DFT results

Formula & Symmetry & System & Functional & Remark & Surface energy [J/m2] \\
\hline
Ir$_{2}$PdNi & R-3m & (11-20) surface, 8.1 Å film & r2SCAN & - & 2.6 \\
ordered GaP$_{0.4}$As$_{0.2}$Sb$_{0.4}$ & Imm2 & (100) surface, 8.1 Å film & r2SCAN & - & 0.6 \\
Mo$_{4}$InGeC$_{2}$ & P-6m2 & (11-20) surface, 7.8 Å film & LDA & doubtful: it includes the strain energy of another functional's geometry & 2.5 \\
Y$_{3}$Ir$_{2}$AgIn$_{3}$ & P-62m & (10-10) surface, 19.7 Å film & PBEsol & - & 1.4 \\
CaCu$_{2}$Al & R3m & (11-20) surface, 4.2 Å film & rev-vdW-DF2 & doubtful: it includes the strain energy of another functional's geometry & 1.1 \\
YSc$_{4}$N$_{5}$ & I4/m & (100) surface, 14.4 Å film & PBEsol & - & 1.7 \\
Nb$_{2}$SC MAX phase & - & (11-20) surface, 8.2 Å film & PET-OMat-S (machine-learned potential) & - & 1.9 \\
FeRh$_{4}$Si$_{2}$ & R-3m & (0001) surface, 19.9 Å film & PBEsol & - & 2.0 \\